{"compound": "Bi3SnO7", "space_group": "C2221", "method": "DFT-r2SCAN", "distance to the next valence band of its spin [eV]": 0.00}
{"compound": "Rb3Na3MgBr8", "space_group": "R-3m, rhombohedral", "method": "r2SCAN+rVV10", "formation energy [eV per atom]": -1.83}
{"compound": "Mg2Rh2Zn3", "space_group": "C2/m, monoclinic", "method": "DFT-r2SCAN", "permittivity at 633 nm (ε1)": -4.5, "permittivity at 633 nm (ε2)": 18}
{"compound": "Cu2CdMnS4", "space_group": "I-42m, tetragonal", "method": "DFT-r2SCAN", "wavelength (dip in reflectance) [nm]": 690, "reflectance (dip in reflectance) [%]": 4}
{"compound": "K5H3F2", "space_group": "C2/m", "method": "DFT-HSE06", "theoretical band gap [eV]": 5.02}
{"compound": "Gd2TeS2", "space_group": "P-3m1", "method": "r2SCAN+rVV10", "band centre from the valence band top (filled shells, Te 5p) [eV]": -1.71, "electrons per atom (filled shells, S 3p)": 4.7, "band centre from the valence band top (filled shells, S 3p) [eV]": -2.58}
{"compound": "CuZnF4", "space_group": "Cmmm", "method": "r2SCAN+U", "mean Bader charge (Cu) [e]": 1.47, "mean Bader charge (Zn) [e]": 1.54, "mean Bader charge (F) [e]": -0.75}
{"compound": "M-fergusonite dysprosium tantalate", "method": "DFT-r2SCAN", "hole mass (at 12° from the normal to the ab plane) [m_e]": 1.2, "hole mass (at 12° from a) [m_e]": 3.0, "hole mass (along b) [m_e]": 6.4}